Simulation summary

[WC] tetragonal AuMgNa4 (No. 97): cell volume per atom = 27.7 Å^3/atom